Simulation summary

## Cs2SnBr4I2 (I4/mmm), (100) surface, 15.9 Å film
PBEsol results
conduction band minimum below the vacuum level: 5.4 eV

## Ga₂In₂PSb₃(112̄0) surface (#156), thickness t = 6.5 Å
EV93 results
conduction band minimum below the vacuum level: 3.8 eV

## AuBiCaSe₃(010) surface (#11), thickness t = 8.1 Å
r2SCAN results
conduction band minimum below the vacuum level: 3.8 eV

## Ba3In2O4S2 (I4/mmm), (101) surface, 4.2 Å film
optPBE-vdW results
conduction band minimum below the vacuum level: 4.0 eV